Simulation summary

1. non-crystalline In–Ga–Zn oxide with [In]:[Ga]:[Zn] = 1:3:6, Zn atom (bonded to 4 O; 3.33 Å from the defect) at interstitial H (charge -1; as H on metal; nearest metals Zn at 1.7 Å, In at 1.8 Å, In at 2.7 Å, Zn at 3.3 Å and In at 3.4 Å): HSE06 on r2SCAN geometries (remark: such values missed their lab check; a learned potential made the glass; usually not the lowest form at this charge) ⁶⁷Zn quadrupolar coupling constant C_Q 32.1 MHz
2. uncovered (0001) face of cobalt, C atom (in C5MoO5; bonded to O and Mo; one of 2 alike) of reacted Mo(CO)6 (split into C5MoO5 (on Co) and CO (on Co)), adsorption density 1.19 nm⁻²: RPBE ΔSCF on r2SCAN+rVV10 geometries (remark: not checked against measurements; other products may be lower) C 1s core-level shift (work function of the adsorbate-free surface added) with respect to C bound to O and Mo in gaseous molybdenum hexacarbonyl -2.68 eV
3. the gas-phase ion-pair formation e⁻ + BMe2(CH2tBu) → BMe2⁺ + CH2tBu⁻ + e⁻: ωB97M-V//ωB97X-D3(BJ) (remark: not checked against measurements) thermochemical threshold at 0 K 10.07 eV
4. uncovered (110) face of molybdenum, C atom (in C3H7Si; bonded to 2 H, C and Si) of reacted Si(nPr)Cl3 (split into C3H7Si (on Mo) and 3 × Cl (on Mo)), adsorption density 0.89 nm⁻²: PBEsol ΔSCF on r2SCAN+rVV10 geometries (remark: not checked against measurements; other products may be lower) core-level C 1s binding-energy shift (relative to C bonded to 2 H, C and Si in gaseous Si(nPr)Cl3, after adding the adsorbate-free surface's work function) -2.01 eV